Calculated properties

Formula  Symmetry  Method  Theoretical band gap [eV]
ordered ReSSe0.5Te0.5  P3m1, No. 156  TM  0.0